First-principles data

r²SCAN gives LaBiI2F in P-3m1 a ρ of 5.95 g/cm^3, an energy above the convex hull of competing phases of 16 meV/atom and an atomization energy per atom of 4.07 eV atom⁻¹.